1. Fe4Co3Pt [I4/mmm]: N12 electronic DOS in a window of about ±0.2 eV centered on the Fermi energy 0.995 states/eV per atom, near-EF spin polarization -70.75 %, largest atomic spin magnetic moment 2.648 μ_B